PBEsol predicts that HfTi₂Sb in No. 11 has an average DOS within approximately ±0.4 eV of the Fermi level of 0.783 states/eV per atom.